Formula	Symmetry	Case	measured	Theory	Remark	Result
Hf7Cd2O16	R-3, #148	-	-	SevenNet-0 (machine-learned potential)	-	frequency of the lowest Γ-point optical mode (negative values denote imaginary frequencies) 47.96 cm^-1
Al2Rh2Si	P-3m1, #164	at the lattice parameters of Co2Al2Si	-	GGA-PBEsol	-	DOS within ~0.2 eV of EF 0.334 states/eV per atom; shear modulus (VRH average) 107.6 GPa; VRH-averaged elastic modulus E 291.4 GPa; stiffness matrix element C11 469.6 GPa; stiffness matrix element C12 293.1 GPa; stiffness matrix element C13 238.9 GPa
CrCl3	Pm-3m	-	CrCl3 (vacancy-ordered CdCl2 type): ordered moment 3 μB (for Cr)	r2SCAN-L	-	DOS within ~0.2 eV of EF 1.450 states/eV per atom; mean Fermi velocity ⟨vF⟩ 1.416 10⁵ m/s; spin polarisation near the Fermi level 98.77 %; max. atomic spin moment ms 3.988 Bohr magnetons
In2Au3	P-3m1, #164	-	-	rSCAN	doubtful: it includes the strain energy of another functional's geometry	formation energy per atom -0.20 eV/atom
Ni4Au5	I4/mmm	-	-	GGA-PBEsol	-	formation energy per atom 0.09 eV/atom
C7H9NO2S	P1, #1	at p = 2 GPa	-	HSE06+D3	-	d_max from O to its first coordination shell 1.430 Å; volume strain εV -10.66 %
Cs3RbS2	P-4m2	-	-	SCAN+rVV10	-	formation energy per atom -1.26 eV/atom
Al4Te4BrClI2	P1, #1	-	-	LAK	-	computed E_gap 2.33 eV